Task: estimate the PET-MAD-S 1.6 (machine-learned potential) result for monoclinic AlGa2AsSe3 (space group Cm).
Answer: Voigt–Reuss–Hill shear modulus 26.87 GPa, Young's modulus E in the Hill approximation 66.26 GPa, Poisson's ratio (Hill) 0.233, longitudinal acoustic velocity (polycrystalline average) 4.094 km/s, isotropic aggregate VS 2.416 km/s and Debye characteristic temperature from elastic data 273.9 K

Task: estimate the GFN1-xTB (tight binding) result for orthorhombic ordered Hf0.5Ti0.5VN2 (space group Pmm2).
Answer: Voigt–Reuss–Hill shear modulus 99.08 GPa, Young's modulus E in the Hill approximation 257.4 GPa, Poisson's ratio (Hill) 0.299, longitudinal acoustic velocity (polycrystalline average) 6.114 km/s, isotropic aggregate VS 3.273 km/s and Debye characteristic temperature from elastic data 530.7 K

Task: estimate the MACE-MPA-0 (machine-learned potential) result for triclinic ordered RbSbS0.5Se1.5 (space group P1).
Answer: Voigt–Reuss–Hill shear modulus 5.28 GPa, Young's modulus E in the Hill approximation 13.75 GPa, Poisson's ratio (Hill) 0.303, longitudinal acoustic velocity (polycrystalline average) 2.233 km/s, isotropic aggregate VS 1.188 km/s and Debye characteristic temperature from elastic data 117.6 K

Task: estimate the SevenNet-l3i5 (machine-learned potential) result for NaLi3Ta4O12 (space group Im-3).
Answer: Voigt–Reuss–Hill shear modulus 94.56 GPa, Young's modulus E in the Hill approximation 227.9 GPa, elastic tensor component C11 308.5 GPa, elastic tensor component C12 38.94 GPa, elastic tensor component C44 74.34 GPa and Poisson's ratio (Hill) 0.205